- SmThN2Br (P3m1): r2SCAN, for its lowest face E_surf 0.49 J m⁻²
- Ac2RaS3Te3 (Pmmn, orthorhombic): r2SCAN+rVV10, for its lowest face E_surf 0.53 J m⁻², workfunction ϕ 4.98 eV